Relaxed structures from a DFT study of the reaction C3H7O* + H2 → iPrOH + H* at a full inhibitor layer of isopropanol (bound by iPrOH → C3H7O* + ½ H2; 4.0 per nm²) on bare W(110)

They can include metastable forms and reference structures, such as a clean host or a free molecule. Learned potentials proposed many of the starting structures, and made any amorphous part.

A slab (C15H36O5W84), relaxed in r2SCAN+rVV10 with the first 42 atoms held:
140
Lattice="12.9382 0 0 -5.9863 11.47 0 0 0 27.5" pbc="T T F"
W 3.862 0.273 6
W 11.586 0.819 6
W 6.373 1.365 6
W 1.159 1.912 6
W 8.883 2.458 6
W 3.669 3.004 6
W -1.545 3.55 6
W 6.179 4.096 6
W 0.965 4.643 6
W 8.69 5.189 6
W 3.476 5.735 6
W -1.738 6.281 6
W 5.986 6.827 6
W 0.772 7.374 6
W 8.497 7.92 6
W 3.283 8.466 6
W -1.931 9.012 6
W 5.793 9.558 6
W 0.579 10.104 6
W -4.635 10.651 6
W 3.09 11.197 6
W 0 0 8.235
W 7.724 0.546 8.235
W 2.51 1.092 8.235
W 10.235 1.639 8.235
W 5.021 2.185 8.235
W -0.193 2.731 8.235
W 7.531 3.277 8.235
W 2.317 3.823 8.235
W 10.042 4.37 8.235
W 4.828 4.916 8.235
W -0.386 5.462 8.235
W 7.338 6.008 8.235
W 2.124 6.554 8.235
W -3.09 7.101 8.235
W 4.635 7.647 8.235
W -0.579 8.193 8.235
W 7.145 8.739 8.235
W 1.931 9.285 8.235
W -3.283 9.832 8.235
W 4.441 10.378 8.235
W -0.772 10.924 8.235
W 3.871 0.28 10.459
W 11.583 0.824 10.454
W 6.369 1.357 10.487
W 1.154 1.909 10.477
W 8.889 2.46 10.467
W 3.669 2.993 10.487
W -1.548 3.559 10.474
W 6.175 4.086 10.492
W 0.968 4.64 10.455
W 8.697 5.181 10.47
W 3.482 5.739 10.469
W -1.735 6.286 10.474
W 5.978 6.816 10.459
W 0.775 7.368 10.465
W 8.493 7.921 10.462
W 3.284 8.46 10.492
W -1.926 9.013 10.507
W 5.783 9.563 10.474
W 0.573 10.086 10.484
W -4.634 10.662 10.492
W 3.086 11.191 10.469
W 7.717 0.501 12.596
W 10.192 1.623 12.63
W -0.244 2.801 12.594
W 2.279 3.814 12.609
W -0.415 5.501 12.633
W 7.326 6.017 12.591
W 2.094 6.479 12.613
W 7.153 8.716 12.627
W -3.266 9.877 12.57
W 4.512 10.457 12.634
W 12.923 0.003 12.689
W 2.488 1.131 12.717
W 4.963 2.076 12.657
W 7.522 3.284 12.709
W 9.994 4.41 12.662
W 4.838 4.929 12.692
W -3.115 7.064 12.679
W 4.666 7.582 12.677
W -0.537 8.182 12.714
W 2.005 9.222 12.65
W -0.736 10.924 12.712
H 9.225 3.078 13.782
O -4.098 8.566 14.039
O 5.767 3.398 14.095
O 3.797 9.107 14.086
O 1.193 0.545 14.362
O -0.778 9.481 14.359
H 0.268 2.299 14.959
H 1.13 9.67 15.06
C 0.769 1.417 15.423
H 7.506 6.734 15.441
H 7.493 9.208 15.438
H 2.64 2.461 15.516
C 5.651 3.167 15.548
C -4.488 8.67 15.454
C 4.189 9.152 15.501
H 5.277 9.283 15.462
C 0.115 9.555 15.487
H 7.483 2.031 15.596
H 5.004 2.288 15.647
H 4.372 7.017 15.606
H 3.646 11.24 15.599
H 5.856 0.206 15.652
H 11.886 0.319 15.661
H 4.045 4.597 15.671
H 0.291 7.413 15.657
H -3.337 10.457 15.691
H 7.673 3.75 15.989
H 9.201 6.718 15.971
C 8.264 7.28 16.013
C 7.022 2.88 16.108
H 5.645 5.241 16.093
H 2.778 7.628 16.063
C 3.85 7.822 16.128
C 1.97 1.924 16.193
C 4.991 4.37 16.172
H -2.501 8.968 16.151
C -3.455 9.487 16.176
C 3.566 10.335 16.207
C -0.236 0.687 16.286
C 0.073 8.274 16.295
C -0.195 10.797 16.299
H 2.515 10.158 16.431
H 2.519 1.093 16.643
H -1.198 10.75 16.724
H -0.899 8.116 16.765
H -5.749 11.311 16.793
H -0.651 1.36 17.04
H 1.649 2.607 16.983
H 7.933 7.343 17.053
H 0.821 8.319 17.09
H 0.52 10.909 17.116
H 6.943 2.642 17.172
H 4.788 4.178 17.229
H 4.148 7.816 17.179
H -3.754 9.641 17.216
H 4.092 10.502 17.15

A slab (C15H36O5W84), relaxed in r2SCAN+rVV10 with the first 42 atoms held:
140
Lattice="12.9382 0 0 -5.9863 11.47 0 0 0 27.5" pbc="T T F"
W 3.862 0.273 6
W 11.586 0.819 6
W 6.373 1.366 6
W 1.159 1.912 6
W 8.883 2.458 6
W 3.669 3.004 6
W -1.545 3.55 6
W 6.18 4.096 6
W 0.966 4.643 6
W 8.69 5.189 6
W 3.476 5.735 6
W -1.738 6.281 6
W 5.986 6.827 6
W 0.772 7.374 6
W 8.497 7.92 6
W 3.283 8.466 6
W -1.931 9.012 6
W 5.793 9.558 6
W 0.579 10.104 6
W -4.635 10.651 6
W 3.09 11.197 6
W 0 0 8.235
W 7.724 0.546 8.235
W 2.51 1.092 8.235
W 10.235 1.639 8.235
W 5.021 2.185 8.235
W -0.193 2.731 8.235
W 7.531 3.277 8.235
W 2.317 3.823 8.235
W 10.042 4.37 8.235
W 4.828 4.916 8.235
W -0.386 5.462 8.235
W 7.338 6.008 8.235
W 2.124 6.554 8.235
W -3.09 7.1 8.235
W 4.635 7.647 8.235
W -0.579 8.193 8.235
W 7.145 8.739 8.235
W 1.931 9.285 8.235
W -3.283 9.832 8.235
W 4.442 10.378 8.235
W -0.772 10.924 8.235
W 3.87 0.282 10.456
W 11.586 0.826 10.457
W 6.368 1.356 10.484
W 1.156 1.912 10.481
W 8.89 2.46 10.463
W 3.668 2.996 10.487
W -1.546 3.557 10.474
W 6.18 4.086 10.493
W 0.968 4.642 10.456
W 8.696 5.181 10.469
W 3.484 5.741 10.471
W -1.734 6.286 10.473
W 5.979 6.815 10.46
W 0.776 7.371 10.462
W 8.494 7.919 10.464
W 3.286 8.464 10.489
W -1.925 9.015 10.507
W 5.784 9.561 10.474
W 0.574 10.088 10.484
W -4.633 10.663 10.494
W 3.088 11.194 10.467
W 7.732 0.526 12.598
W 10.194 1.619 12.627
W -0.248 2.815 12.618
W 2.267 3.823 12.609
W -0.397 5.527 12.629
W 7.334 6.002 12.593
W 2.096 6.496 12.615
W 7.16 8.707 12.627
W 2.01 9.236 12.647
W -3.258 9.877 12.569
W 4.519 10.456 12.634
W 2.486 1.137 12.712
W 4.954 2.078 12.651
W 7.523 3.281 12.686
W 9.991 4.41 12.659
W 4.824 4.944 12.695
W -3.103 7.064 12.678
W 4.665 7.587 12.678
W -0.533 8.195 12.713
W -0.734 10.93 12.713
W 6.94 11.461 12.688
H 10.98 2.98 13.725
O -4.093 8.56 14.036
O 5.78 3.408 14.073
O 3.811 9.109 14.09
O 1.209 0.537 14.359
O -0.763 9.487 14.364
H 0.314 2.298 14.975
H 1.146 9.678 15.061
C 0.797 1.401 15.431
H 7.537 6.718 15.45
H 7.504 9.193 15.444
H 2.683 2.416 15.534
C 5.679 3.182 15.528
C -4.474 8.661 15.454
C 4.202 9.159 15.506
H 5.292 9.286 15.468
C 0.131 9.566 15.489
H 5.878 0.217 15.649
H 7.521 2.059 15.567
H 5.041 2.297 15.635
H 4.375 7.023 15.619
H 3.663 11.249 15.595
H 11.891 0.338 15.654
H 4.059 4.595 15.666
H 0.305 7.424 15.665
H -3.333 10.457 15.68
H 7.703 3.78 15.941
H 9.234 6.717 15.969
C 8.293 7.271 16.017
C 7.058 2.908 16.078
H 5.658 5.258 16.064
H 2.784 7.644 16.07
C 3.858 7.833 16.137
H -2.483 8.974 16.135
C 2.004 1.883 16.206
C 5.014 4.38 16.155
C -3.44 9.486 16.168
C 3.582 10.346 16.207
C -0.221 0.678 16.283
C 0.088 8.287 16.302
C -0.179 10.81 16.297
H 2.532 10.173 16.431
H 2.541 1.042 16.652
H -1.184 10.766 16.716
H -0.884 8.132 16.772
H -5.752 11.283 16.773
H 1.692 2.565 17
H -0.62 1.346 17.05
H 6.991 2.68 17.144
H 7.967 7.334 17.058
H 0.836 8.334 17.097
H 4.109 10.516 17.149
H 0.533 10.922 17.118
H 4.828 4.191 17.215
H 4.154 7.829 17.189
H -3.733 9.639 17.21
